DFT results

1. Ga4InN6Sc (space group P3m1, No. 156): MACE-MPA-0 (machine-learned potential) (remark: without LO-TO splitting) maximum zone-center phonon frequency (no LO-TO splitting) 664 1/cm